Simulation summary

Task: estimate the r2SCAN+rVV10 result for Au(111) on a BaF2(111) substrate.
Answer: shortest nearest-neighbour distance across the interface 2.59 Å and interfacial dipole energy 0.765 eV

Q: What does r2SCAN+rVV10 give for Ir(111) on a ZnSiO3(100) substrate?
A: The shortest nearest-neighbour distance across the interface is 2.16 Å.

Task: estimate the r2SCAN+rVV10 result for Bi(01-12) on a NbRuSb(110) substrate.
Answer: shortest nearest-neighbour distance across the interface 2.71 Å and interfacial dipole energy -0.144 eV

Task: estimate the r2SCAN+rVV10 result for Cmcm ZrSi2(021) on R-3m Bi2Se3(0001).
Answer: shortest nearest-neighbour distance across the interface 2.31 Å and interfacial dipole energy -0.00181 eV